DFT results

According to r2SCAN+rVV10 shifted to the HSE06 gap, C15H12N2O2 [P2_1] has a long-wavelength limit of the optical refractive index n_∞ of 1.87, an electronic part of the relative permittivity (ε_el) of 3.48, a refractive index at 589 nm of 1.95, a Δn (long-wavelength limit) of 0.465, a birefringence at a wavelength of 589 nm of 0.574 and a V_d of 13.